Relaxed structures from a DFT study of a regular Al-O bond near the interface of amorphous Al2O3 on amorphous SiO2

They can include metastable forms and reference structures, such as a clean host or a free molecule. Learned potentials proposed many of the starting structures, and made any amorphous part.

A reaction's end (Al52H2O148Si35), relaxed in HSE06:
237
Lattice="11 0 0 0 11 0 0 0 24.3453" pbc="T T T"
Al 1.364 9.171 0.025
Al 5.346 1.04 0.158
Al 2.556 2.99 0.181
H 3.565 7.301 0.242
Si 9.057 5.474 0.272
O 3.194 6.361 0.324
Si 7.024 7.575 0.303
O 4.034 8.803 0.344
O 1.033 2.178 0.372
O 4.143 2.269 0.506
Al 6.237 5.011 0.5
H 10.698 9.075 0.507
O 2.184 10.607 0.721
Al 10.517 3 0.845
Al 0.545 0.547 0.896
O 7.838 4.514 1.138
O 9.763 1.44 1.226
O 5.973 6.693 1.22
Al 9.903 7.896 1.231
O 8.089 8.376 1.264
O 1.749 8.171 1.579
Al 3.672 10.094 1.559
O 5.077 0.213 1.744
O 9.589 6.188 1.687
O 2.713 3.784 1.783
O 5.57 4.218 1.957
Al 2.364 6.555 1.979
Al 4.285 3.096 2.15
O 10.903 3.648 2.423
Al 8.583 1.266 2.549
O 0.502 10.933 2.608
O 10.479 8.536 2.74
O 7.529 10.867 2.751
Al 7.213 4.188 2.904
O 1.185 5.64 2.855
Al 7.438 9.119 2.888
Al 1.178 9.27 2.94
O 7.153 2.31 2.954
Al 10.305 5.252 2.998
Al 5.432 6.841 2.971
Al 1.552 3.79 3.145
O 5.837 8.51 3.065
Al 5.946 0.92 3.214
O 3.654 6.585 3.236
O 3.014 9.901 3.179
O 4.484 2.135 3.613
O 8.774 4.463 3.72
O 1.683 2.084 3.836
O 6.36 5.648 3.94
Al 0.322 0.999 4.013
O 9.577 1.417 4.003
O 8.384 8.389 4.148
O 2.724 4.171 4.447
O 10.234 6.272 4.409
Al 10.199 8.001 4.415
O 0.993 8.591 4.575
Al 3.87 10.326 4.651
O 5.551 10.911 4.655
Al 3.047 5.834 4.817
Al 3.166 2.418 4.951
Al 9.136 5.209 5.374
Al 9.393 2.354 5.494
O 10.917 3.182 5.505
O 0.246 10.96 5.503
O 2.989 0.589 5.554
O 3.588 8.858 5.62
O 4.424 5.745 5.842
Al 6.237 5.96 5.768
Al 7.889 8.235 5.846
Al 1.911 8.377 6.003
O 8.4 3.669 6.094
O 8.021 6.407 6.053
O 7.98 10.059 6.129
Al 6.513 0.064 6.207
O 2.022 6.639 6.163
O 6.123 7.745 6.207
O 9.843 8.364 6.233
Al 9.702 10.428 6.486
Al 1.625 0.196 6.593
O 6.587 1.702 6.576
O 3.529 3.001 6.671
O 9.459 1.217 6.816
O 10.316 5.452 6.756
Al 4.749 8.568 6.893
O 6.107 4.614 7.028
Al 10.997 3.9 7.065
Al 7.115 3.192 7.166
Al 4.347 4.569 7.271
O 5.612 10.042 7.263
O 1.725 9.562 7.367
Al 9.818 6.893 7.633
O 1.294 1.468 7.74
O 1.56 4.246 7.711
Al 1.846 5.957 7.86
O 10.148 10.468 8.222
Al 2.538 2.827 8.26
Al 10.525 1.304 8.366
O 10.141 3.099 8.418
O 3.549 5.873 8.351
O 0.465 6.968 8.474
O 8.771 8.114 8.539
O 4.017 8.772 8.526
O 8.723 5.692 8.767
O 7.358 3.304 8.968
O 4.262 3.607 8.974
Al 2.452 9.409 9.026
Al 5.727 9.62 9.003
Al 8.949 9.704 9.252
O 7.336 10.384 9.349
Al 8.983 4.044 9.36
Al 7.749 6.996 9.416
O 6.229 7.917 9.618
O 5.074 0.12 9.735
Al 5.83 3.647 9.847
O 1.943 2.737 9.957
O 2.448 10.873 9.988
Al 3.717 5.341 10.135
O 10.85 1.027 10.203
O 1.764 5.464 10.188
Al 0.688 6.89 10.248
O 1.905 8.224 10.304
O 5.613 5.288 10.401
Al 6.681 0.64 10.536
Al 1.595 1.248 10.828
O 8.303 1.224 10.933
O 9.761 4.153 10.913
O 9.529 9.869 10.862
O 5.93 2.413 11.128
O 7.782 6.738 11.146
O 4.008 6.876 11.114
Al 4.035 10.834 11.122
Si 9.66 0.415 11.221
Al 5.858 6.972 11.206
O 10.325 7.254 11.192
Al 1.53 3.961 11.283
Si 2.939 7.988 11.616
O 3.33 4.158 11.699
O 3.689 9.328 11.884
O 5.813 10.923 11.962
O 3.102 0.989 12.08
Si 9.057 7.072 12.149
O 0.95 2.364 12.21
O 7.592 3.984 12.29
Si 9.174 4.29 12.412
Si 6.436 2.96 12.626
O 0.911 4.95 12.608
O 10.183 0.627 12.733
O 2.006 7.372 12.761
O 6.005 7.785 12.755
O 9.267 5.757 13.058
O 8.574 8.244 13.148
Si 10.791 2.009 13.325
Si 3.704 4.026 13.294
O 9.749 3.205 13.43
O 5.306 3.86 13.357
Si 6.093 0.242 13.521
O 6.854 1.687 13.537
Si 1.649 5.986 13.56
Si 3.247 1.106 13.711
Si 7.069 8.406 13.775
O 3.114 2.688 14.02
O 3.07 5.31 14.056
O 6.888 10.004 14.135
O 4.654 0.499 14.209
O 2.132 0.197 14.433
O 0.682 6.428 14.753
O 0.157 1.727 14.866
O 6.982 7.668 15.211
Si 1.074 0.618 15.582
Si 10.951 6.503 16.167
O 0.269 10.36 16.151
O 9.76 5.412 16.349
O 10.327 7.976 16.429
O 1.874 1.312 16.779
Si 6.816 7.776 16.8
O 5.348 7.25 17.227
O 7.059 9.346 17.24
Si 10.673 9.327 17.239
O 1.089 6.24 17.271
O 8.061 1.13 17.549
O 7.743 6.648 17.498
Si 8.767 5.418 17.636
O 1.644 3.722 17.702
O 8.087 3.926 17.801
O 3.124 8.234 17.91
O 9.405 9.963 17.985
Si 7.906 10.526 18.003
Si 1.848 2.191 18.105
Si 1.831 5.222 18.248
O 3.396 5.635 18.268
Si 4.177 7.065 18.285
O 0.675 8.986 18.448
Si 7.946 2.468 18.522
O 3.256 2.005 18.883
O 9.661 5.852 18.912
Si 2.175 8.969 18.979
O 0.697 1.631 19.124
O 2.679 10.476 19.13
O 6.514 2.223 19.271
O 7.207 10.669 19.466
O 9.041 2.457 19.74
O 1.105 5.292 19.707
O 4.678 7.259 19.83
Si 3.297 0.74 19.894
Si 6.324 0.854 20.141
Si 10.609 5.688 20.196
O 4.794 0.417 20.271
O 2.321 8.165 20.384
Si 0.708 1.226 20.702
O 2.277 1.067 21.132
O 9.846 4.616 21.108
Si 3.675 7.583 21.067
O 10.868 10.884 21.052
Si 9.544 3.063 21.167
O 10.703 6.952 21.167
O 10.957 2.368 21.554
O 6.745 1.058 21.655
O 3.423 6.284 21.983
O 4.311 8.717 22.007
O 8.451 2.85 22.331
O 9.746 8.959 22.416
Si 10.178 10.501 22.477
Si 10.709 7.661 22.594
Si 7.749 1.477 22.818
O 8.889 0.348 22.885
O 1.195 8.1 23.042
O 2.585 4.177 23.305
Si 3.614 5.382 23.293
Si 4.904 9.268 23.38
O 4.904 10.845 23.373
O 5.135 4.952 23.529
O 6.371 8.577 23.606
O 0.269 10.703 23.668
O 7.699 6.265 23.908
O 10.046 6.868 23.886
O 6.934 1.648 24.187
O 9.993 4.264 24.153
